DFT results

Within optB88-vdW//rev-vdW-DF2, Al(CH3)3(ads) + TiCl4(ads) → Al(CH3)3Cl(ads) + TiCl3(ads) on Al-terminated γ-TiAl(110) (remark: this method puts whole depositions too far uphill) is found to have a ΔE of reaction with adsorbates at infinite separation of 0.58 eV.
The etch step HBr(g) → Br (on 2 Hf) + H (on 1 O) (HBr splitting its H-Br bond, starting over Hf and O) on bare monoclinic HfO2(001) (1.06 nm² cell) was studied in HSE06-D3(BJ)//r2SCAN+rVV10 (remark: not checked against measurements; the surface is metastable, as it has a lower form), where its reaction energy from the separated reactants to the product equals -1.75 eV.
Within RPBE//rev-vdW-DF2, the reaction RuO(cymene)* → Ru(cymene)* + O* on Ru(0001) (cymene: p-cymene) (remark: this method puts whole depositions too far uphill) is found to have a ΔE of reaction with adsorbates at infinite separation of -0.52 eV.
Within rev-vdW-DF2, Mo(CH2CHCH2)* + H* → Mo* + CH3CHCH2* on Mo(111) (remark: this method puts whole depositions too far uphill) is found to have a ΔE of reaction with adsorbates at infinite separation of 0.56 eV.
Within RPBE//rev-vdW-DF2, the reaction CH3CH(CH2)NC(CH3)NC(CH2)CH2* → CH3C(N)NC(CH2)CH2* + CH3CHCH2* on Cu(111) (remark: not checked against measurements) is found to have a ΔE of reaction with adsorbates at infinite separation of 0.30 eV.
the reaction Rh(MeCp)(chd)* → Rh(cyclo[C(CH2)CHCHCHCH])(chd)* + H* on Rh(111) (chd: 1,3-cyclohexadiene) was studied in optB88-vdW//rev-vdW-DF2 (remark: this method puts whole depositions too far uphill), where its ΔE of reaction with adsorbates at infinite separation equals -2.16 eV.
Within optB88-vdW//rev-vdW-DF2, the reaction Ir(MeCp)(cod)* + O* → Ir(cyclo[CCH2CH2CHCHCH2CH2CH])(MeCp)* + OH* on Ir(111) (cod: 1,5-cyclooctadiene) (remark: this method puts whole depositions too far uphill) is found to have a ΔE of reaction with adsorbates at infinite separation of -2.23 eV.
Within optB88-vdW//rev-vdW-DF2, Al–ligand bond scission on Al-terminated Al3Ta(110) (Al(CH3CH(CH2)CH3)I2* → AlI2* + CH3CH(CH2)CH3*) (remark: this method puts whole depositions too far uphill) is found to have a ΔE of reaction with adsorbates at infinite separation of 0.47 eV.
Within PBE0-D3(BJ) on r2SCAN+rVV10 geometries, the reaction Si-O + HF → Si-F + H-O of one molecule with one Si-O bond in Si32C16O48H32 model of organosilicate glass (SiCOH) in which one bridge in four is CH2 (lowest-lying among such bonds considered) (remark: the same calculation in r2SCAN+rVV10 missed its lab check on reaction energies; the glass is a bond-switching model) is found to have a net reaction energy E_rxn (reference: molecule in vacuum and empty glass matrix, negative values favorable) of -0.49 eV.
the loss of one H atom from adsorbed CH3NH2 to the Al/Sc-terminated Al3Sc(111) surface, leaving CH2NH2* and H* was studied in optB88-vdW//rev-vdW-DF2 (remark: not checked against measurements), where its ΔE of reaction with adsorbates at infinite separation equals 0.14 eV.
The reaction O-H* + Ru(acac)2(CO)2 → O-Ru(acac)(CO)2* + Hacac (Ru(acac)2(CO)2 = bis(acetylacetonato)dicarbonylruthenium) at a full inhibitor layer of bis(dimethylamino)dimethylsilane (bound by SiMe2(NMe2)2 + H* → SiC4H12N* + C2H7N; 2.1 per nm²) on amorphous SiO2 with 4.1 OH per nm² (1.45 nm² cell) was studied in HSE06-D3(BJ)//r2SCAN+rVV10 (remark: not checked against measurements; one patch of a glass that a learned potential made; the slab has a lower form), where its reaction energy with the products still adsorbed, referenced to the separated reactants equals 0.55 eV and its E(separated products) − E(separated reactants) equals 1.49 eV.
Within r2SCAN+rVV10//rev-vdW-DF2, the reaction Mo(C6H6)(NH3)* → Mo(C6H6)* + NH3* on Mo/N-terminated β-Mo2N(001) (remark: this method puts whole depositions too far uphill; close to its periodic image, so may depend on the cell's size; the program warned about an electronic state) is found to have a ΔE of reaction with adsorbates at infinite separation of 0.00 eV.
TaNBr4* + H* → TaNBr3* + HBr* on the N-terminated ε-TaN(10-11) surface was studied in r2SCAN+rVV10//rev-vdW-DF2 (remark: this method puts whole depositions too far uphill), where its ΔE of reaction with adsorbates at infinite separation equals 1.49 eV.
The reaction AlMe2(OiPr) → AlMe(OiPr)* + Me* (AlMe2(OiPr) = isopropoxodimethylaluminium) at a full inhibitor layer of acetylacetone (enol) (bound by Hacac → C5H7O2* + ½ H2; 2.7 per nm²) on bare W(110) slab (supercell area of 1.48 nm²) was studied in r2SCAN+rVV10 (remark: not checked against measurements), where its reaction energy with the products still adsorbed, referenced to the separated reactants equals -0.22 eV.
Within rev-vdW-DF2//r2SCAN+rVV10, the reaction O-H* + MoO2Cl2 → O-MoO2Cl* + HCl (first ligand exchange) on GaN(0001), with OH on three in four of the top Ga atoms and H2O on the rest (surface supercell of 1.05 nm²) (remark: not checked against measurements; the polar slab has an unscreened field) is found to have an energy of the separated products relative to the separated reactants, at the best site found of -0.65 eV.
The reaction Ru(EtCp)2 → Ru(EtCp)* + EtCp* (Ru(EtCp)2 = bis(ethylcyclopentadienyl)ruthenium) on a-TiO2 (4.1 OH/nm²) (supercell area of 1.46 nm²) was studied in rev-vdW-DF2//r2SCAN+rVV10 (remark: not checked against measurements; one patch of a glass that a learned potential made), where its ΔE, separated reactants → adsorbed products, annealed surface equals 0.74 eV.